## Y4PtCu3 in #25
r2SCAN results
Debye temperature derived from elastic moduli: 218.4 K

## Pd3Se4 in C2/m
r2SCAN results
Debye temperature derived from elastic moduli: 219.6 K

## LiTiFePt in #216
PBEsol results
Debye temperature derived from elastic moduli: 333.8 K

## LaRh2Pt3 in #65
r2SCAN results
Debye temperature derived from elastic moduli: 302.6 K

## TaW3Mo in #42
r2SCAN results
Debye temperature derived from elastic moduli: 360.6 K

## ZrWMoN2 in #9
PBEsol results
Debye temperature derived from elastic moduli: 504.9 K

## Sr2ScZrO6 in #14
PBEsol results
Debye temperature derived from elastic moduli: 508.9 K

## Ti2Au2AlTl in P-4m2
PET-OMat-S+D3(BJ) (machine-learned potential) results
Debye temperature derived from elastic moduli: 267.0 K

## Zr3AlN in #63
r2SCAN results
Debye temperature derived from elastic moduli: 513.4 K

## TaPd2 in Fmmm
r2SCAN results
Debye temperature derived from elastic moduli: 282.7 K

## Cs2AuAs in #63
r2SCAN results
Debye temperature derived from elastic moduli: 98.63 K

## CsRb2Ag3Sb2 in #166
PBEsol results
Debye temperature derived from elastic moduli: 139.4 K

## AgAlSiSe4 in #82
PBEsol results
Debye temperature derived from elastic moduli: 240.6 K

## Hf2RuRh in #123
vdW-DF3-opt2 results
Debye temperature derived from elastic moduli: 274.4 K

## SnPbTi2O6 in I4mm
PBEsol results
Debye temperature derived from elastic moduli: 346.0 K

## Zr5In in #65
PBEsol results
Debye temperature derived from elastic moduli: 263.6 K

## Y5ScNi2Zn4 in #12
MACE-MPA-0 (machine-learned potential) results
Debye temperature derived from elastic moduli: 284.3 K

## Sc6SiSe3S2 in #12
PBEsol results
Debye temperature derived from elastic moduli: 444.9 K

## Zr3PdHg4 in #139
MACE-MPA-0 (machine-learned potential) results
Debye temperature derived from elastic moduli: 183.0 K

## Mg2Cd2Hg4Te3Se5 in I4mm
PET-OMat-S (machine-learned potential) results
Debye temperature derived from elastic moduli: 185.8 K

## HfNb3C2N2 in #8
PBEsol results
Debye temperature derived from elastic moduli: 597.6 K

## Ge5Si3C2 in #44
PET-OMAD-S (machine-learned potential) results
Debye temperature derived from elastic moduli: 451.0 K

## RbGaPH in P3m1
PBEsol results
Debye temperature derived from elastic moduli: 313.8 K

## Pd2Sn2Te7Se in #1
PET-MAD-S 1.6 (machine-learned potential) results
Debye temperature derived from elastic moduli: 106.4 K

## Cu2HgGeS2Te2 in #42
r2SCAN results
Debye temperature derived from elastic moduli: 212.4 K

## SrIrIn2Ga2 in #51
PBEsol results
Debye temperature derived from elastic moduli: 272.7 K

## Pt2Ni3Cu2Al7 in #38
PET-OMat-S (machine-learned potential) results
Debye temperature derived from elastic moduli: 364.7 K

## SrAu3Sn2 in #12
PBEsol results
Debye temperature derived from elastic moduli: 153.9 K

## Hf2MoSi2 in #127
PBEsol results
Debye temperature derived from elastic moduli: 443.3 K

## CdSnTe2 in #123
PBEsol results
Debye temperature derived from elastic moduli: 192.7 K

## ScIrCoSn in #216
PBEsol results
Debye temperature derived from elastic moduli: 340.6 K

## Ti2NiPd in #65
PBEsol results
Debye temperature derived from elastic moduli: 363.1 K